DFT results

compound & space group & theory & average volume per atom [Å³/atom] \\
\hline
NaLuW2O8 & I-4 & PBEsol & 12.2 \\